Computed values

Task: estimate the DFT-HSE06 result for the zinc oxide ZnO [Pbca, orthorhombic].
Answer: lattice constant a 5.494 Å, b-axis length 6.452 Å, c-axis length 5.646 Å, D_calc 5.402 g/cm³, mean nearest-neighbour (NN) spacing 1.946 Å and closest atom–atom distance 1.946 Å
In experiments on ZnO (zincite, P63mc), the density is 5.68 g/cm³ (from specific gravity).

Q: What does DFT-r2SCAN give for Cd substituting for Al in niobium molybdenum aluminum carbide Nb2Mo2AlC3 [P6_3/mmc, hexagonal] (with 25% cadmium)?
A: The lattice constant a is 3.120 Å, the c-axis length is 23.91 Å, the average of the 12 shortest interatomic distances from the doping site is 3.081 Å and the volume change per atom is 1.020 %.

Q: What does DFT-r2SCAN give for Al substituting for In (site 1 of 2) in YZnIn6 [P4/mmm] (1 in 24)?
A: The lattice constant a is 6.655 Å, the c-axis length is 4.308 Å, the average of the 12 shortest interatomic distances from the doping site is 3.172 Å and the volume change per atom is -1.046 %.

Q: What does DFT-r2SCAN give for Tl substituting for In (next to 12 In) in In7Al [Fm-3m] (1 in 28)?
A: The lattice constant a is 9.322 Å, the average of the 12 shortest interatomic distances from the doping site is 3.327 Å and the volume change per atom is 0.669 %.

Task: estimate the DFT-PBEsol result for Pt substituting for Ir (next to 3 Co and 9 Ir) in Ir3Co intermetallic [C2/m, monoclinic] (substituted fraction x = 1/27).
Answer: lattice constant a 4.640 Å, b-axis length 2.678 Å, c-axis length 8.703 Å, average of the 12 shortest interatomic distances from the doping site 2.683 Å and volume change per atom 0.215 %

Task: estimate the r²SCAN+D3(BJ) result for TaSn2S4Se2 [P-3m1, trigonal].
Answer: lattice constant a 3.619 Å and c-axis length 18.12 Å

Task: estimate the DFT-r2SCAN result for Ga substituting for Pb in cesium lead bromide CsPbBr3 [R-3c, rhombohedral] (substituted fraction x = 1/6).
Answer: lattice constant a 8.301 Å, c-axis length 19.85 Å, average of the 6 shortest interatomic distances from the doping site 2.738 Å and volume change per atom -3.615 %

Q: What does DFT-r2SCAN give for Cu substituting for Mn in MnAl [Pm-3m] (1 in 16)?
A: The lattice constant a is 3.024 Å, the average of the 8 shortest interatomic distances from the doping site is 2.595 Å and the volume change per atom is -0.670 %.

Task: estimate the r²SCAN+D3(BJ) result for I substituting for Te (next to 3 Sb) in BiSb2Te3 [P-3m1, trigonal] (substituted fraction x = 1/18).
Answer: lattice constant a 4.374 Å, c-axis length 24.17 Å, average of the 3 shortest interatomic distances from the doping site 3.245 Å and volume change per atom 1.271 %

Q: What does DFT-r2SCAN give for TaNi9Sb2 [P4/mmm]?
A: The lattice constant a is 3.671 Å and the c-axis length is 11.05 Å.

Q: What does DFT-HSE06 give for As substituting for Sb in indium aluminum antimonide InAl3Sb4 [I-42m, tetragonal] (with 6.25% arsenic)?
A: The lattice constant a is 6.235 Å, the c-axis length is 12.42 Å, the average of the 4 shortest interatomic distances from the doping site is 2.562 Å and the volume change per atom is -1.449 %.

Q: What does DFT-r2SCAN give for In7P3As4 [R3, rhombohedral]?
A: The lattice constant a is 11.26 Å and the c-axis length is 10.42 Å.

Task: estimate the DFT-r2SCAN result for In substituting for Ag (next to 5 Ag and 7 Au) in Au7Ag5 intermetallic [C2/m, monoclinic] (substituted fraction x = 1/15).
Answer: lattice constant a 12.44 Å, b-axis length 4.168 Å, c-axis length 9.091 Å, average of the 12 shortest interatomic distances from the doping site 2.929 Å and volume change per atom 0.494 %

Task: estimate the DFT-r2SCAN result for Y2ScTe2 [P4/mbm].
Answer: lattice constant a 8.118 Å and c-axis length 4.034 Å

Q: What does r²SCAN+rVV10 give for the tantalum niobium molybdenum selenide TaNb2MoSe8 [Pmm2, orthorhombic]?
A: The lattice constant a is 3.427 Å, the b-axis length is 12.97 Å and the c-axis length is 5.947 Å.

Q: What does DFT-r2SCAN give for N substituting for O in inverse perovskite Rb3AuO (substituted fraction x = 1/7)?
A: The lattice constant a is 5.530 Å, the average of the 6 shortest interatomic distances from the doping site is 2.861 Å and the volume change per atom is 1.129 %.

Q: What does DFT-r2SCAN give for Ti6CuGa2 intermetallic [P-62m, hexagonal]?
A: The lattice constant a is 7.292 Å, the c-axis length is 3.140 Å, the D_calc is 5.628 g/cm³, the mean nearest-neighbour (NN) spacing is 2.622 Å and the average distance between Ga and its 9 nearest neighbours is 2.726 Å.

Task: estimate the DFT-r2SCAN result for the cesium tin antimonide CsSnSb [P6_3mc, hexagonal].
Answer: lattice constant a 4.514 Å and c-axis length 14.27 Å

Task: estimate the DFT-PBEsol result for Hg substituting for Ga in Y2Co2Ga intermetallic [C2/m, monoclinic] (substituted fraction x = 1/6).
Answer: lattice constant a 3.712 Å, b-axis length 12.93 Å, c-axis length 3.849 Å, average of the 2 shortest interatomic distances from the doping site 2.717 Å and volume change per atom 0.981 %

Q: What does DFT-PBEsol give for the strontium zirconium oxide SrZrO3 [Pmc2_1, orthorhombic]?
A: The lattice constant a is 4.173 Å, the b-axis length is 5.748 Å, the c-axis length is 5.748 Å, the D_calc is 5.465 g/cm³, the mean nearest-neighbour (NN) spacing is 2.189 Å and the average distance between Zr and its 6 nearest neighbours is 2.086 Å.
Measurements on SrZrO3 (Pnma) find a density of 5.48 g/cm³.

Q: What does DFT-PBEsol give for the platinum nickel germanide PtNi6Ge [P-6m2, hexagonal]?
A: The lattice constant a is 5.026 Å and the c-axis length is 4.141 Å.

Q: What does DFT-r2SCAN give for V4GeSiN2 [P-6m2, hexagonal]?
A: The lattice constant a is 2.952 Å and the c-axis length is 11.98 Å.

Task: estimate the DFT-r2SCAN result for S substituting for Se in titanium selenide TiSe [P-6m2, hexagonal] (substituted fraction x = 1/18).
Answer: lattice constant a 3.410 Å, c-axis length 3.371 Å, average of the 6 shortest interatomic distances from the doping site 2.537 Å and volume change per atom -0.734 %

Task: estimate the DFT-r2SCAN result for PdCu2Au4 intermetallic [P4/mmm, tetragonal].
Answer: lattice constant a 3.988 Å, c-axis length 7.222 Å, D_calc 14.77 g/cm³, mean nearest-neighbour (NN) spacing 2.650 Å, average distance between Au and its 8 nearest neighbours 2.748 Å and average distance between Cu and its 8 nearest neighbours 2.692 Å

Task: estimate the DFT-r2SCAN result for Pd3Cu2 intermetallic [P4/mmm, tetragonal].
Answer: lattice constant a 2.746 Å, c-axis length 18.04 Å, D_calc 10.90 g/cm³, mean nearest-neighbour (NN) spacing 2.628 Å and closest atom–atom distance 2.613 Å

Task: estimate the DFT-r2SCAN result for Hg substituting for Na in sodium lithium zinc telluride NaLiZnTe2 [P3m1, trigonal] (substituted fraction x = 1/9).
Answer: lattice constant a 4.464 Å, c-axis length 7.627 Å, average of the 9 shortest interatomic distances from the doping site 3.384 Å and volume change per atom 0.277 %

Q: What does DFT-r2SCAN give for Hf substituting for U in UNi4Zn intermetallic [F-43m, cubic] (substituted fraction x = 1/4)?
A: The lattice constant a is 6.762 Å, the average of the 16 shortest interatomic distances from the doping site is 2.813 Å and the volume change per atom is -1.300 %.

Task: estimate the DFT-r2SCAN result for Zn substituting for Al (site 3 of 3) in GaAl5P6 [P-4m2] (1 in 20).
Answer: lattice constant a 3.861 Å, c-axis length 16.50 Å, average of the 4 shortest interatomic distances from the doping site 2.373 Å and volume change per atom -0.122 %

Task: estimate the DFT-r2SCAN result for MgZr6N [P-1].
Answer: lattice constant a 5.280 Å, b-axis length 5.852 Å and c-axis length 5.939 Å

Task: estimate the DFT-r2SCAN result for MnPd12Au3 [P4/mmm].
Answer: lattice constant a 3.930 Å and c-axis length 15.94 Å

Task: estimate the DFT-PBEsol result for Al substituting for Ni (site 3 of 3) in Co3Ni5 [Cmmm] (1 in 20).
Answer: lattice constant a 6.900 Å, b-axis length 7.026 Å, c-axis length 3.454 Å, average of the 12 shortest interatomic distances from the doping site 2.483 Å and volume change per atom 0.622 %

Task: estimate the DFT-r2SCAN result for As substituting for Sb (site 1 of 3) in In2Al2PSb3 [P1, triclinic] (substituted fraction x = 1/12).
Answer: lattice constant a 4.361 Å, b-axis length 7.529 Å, c-axis length 7.561 Å, average of the 4 shortest interatomic distances from the doping site 2.579 Å and volume change per atom -1.445 %